Simulation summary

crystal & space group & case & method & remark & result \\
\hline
AuCrTe$_2$ & R$\bar{3}$m, #166 & (11$\bar{2}$0) facet, 7.9 Å thick film & HSE06 & - & maximum local spin moment 3.641 μ_B \\
LaCuO$_3$ & P2$_1$/c, #14 & neutral La-site vacancy (V$_{\mathrm{La}}$), 40-site supercell, all Δμ = 0 relative to the elemental phases & r²SCAN & - & E$_{form}$ 12.88 eV \\
PdAu$_2$In & I$\bar{4}$m2, #119 & substitutional Mg impurity at the In site (Mg$_{\mathrm{In}}$), sublattice concentration 1/8 & BLYP & - & density of states N(E) averaged over approximately E$_F$ ± 0.4 eV 0.334 states/eV per atom \\
Mg$_3$Cd$_5$S$_6$Se$_2$ & Cm, #8 & - & mTASK & - & theoretical largest E$_g$ near the Fermi energy 3.420 eV; theoretical occupied-unoccupied gap 3.420 eV \\
Y$_2$RuNi & Fm$\bar{3}$m, #225 & - & r2SCAN+rVV10 & - & E$_f$ -0.34 eV per atom \\
YCo2Ga2 & P4/nmm & (100) surface, 8.1 Å film & TM & doubtful & work function φ 4.05 eV \\
Sr$_2$Sc$_2$O$_5$ & C2/m, #12 & (010) facet, 8.2 Å thick film & r²SCAN & - & theoretical E$_g$^dir 3.576 eV \\
Cs$_3$K$_2$NaP$_3$H$_3$ & R3, #146 & - & HSE06 & - & mean atomic volume 30.9 Å³/atom \\
Pt$_7$Ag$_2$ & P$\bar{3}$1m, #162 & - & PET-MAD-S 1.6 (machine-learned potential) & - & min. optical phonon freq. at Γ (imag. as negative) 53.32 cm⁻¹ \\
α-P$_3$N$_5$ & C2/c, #15 & substitutional Se impurity at the N site (Se$_{\mathrm{N}}$) (site 3 of 3), sublattice concentration 1/30 & PBEsol & - & total spin moment per cell 1 μ_B; maximum local spin moment 0.088 μ_B \\
CaMg4Pd2 & P42/mnm & (001) surface, 11.0 Å film & MACE-MPA-0 (machine-learned potential) & - & γ$_{surf}$ 0.83 J/m2 \\
CaYO$_2$Cl & C2/m, #12 & - & PBEsol & - & conduction-band effective mass 0.44 m₀ \\